First-principles data

formula  space group  system  functional  change of the net moment by a vacancy [μB]
Li2 Na1 O4 V1  No. 121  neutral O vacancy (Vac_O)  r2SCAN+U  0.00
RuO2  Pa-3  neutral O vacancy  DFT-r2SCAN  0.10